At the r2SCAN level, MgCrMoO4 [C2] shows a mass per unit volume of 5.15 g cm⁻³ and an atomization energy per atom of 5.53 eV/atom. At the r²SCAN+rVV10 level, intermetallic W8SnBi [P4/mmm] shows a mass per unit volume of 16.31 g cm⁻³, a formation energy ΔEcp relative to the most competing phases of 111 meV per atom, an atomization energy per atom of 7.21 eV/atom and a DOS(EF) of 0.51 per eV per atom.